At the GGA-PBEsol level, an YAuSi(10-10) slab in P-62m, #189 (film 12.0 angstroms in thickness) shows a density of electronic states g(E) within roughly 0.2 eV on either side of the Fermi level of 0.375 states/eV per atom.
At the GGA-PBEsol level, the (11-20) surface of Ni2Au3CuSn6 in P-31m (7.2 Å film) shows a surface energy of 1.0 J m⁻².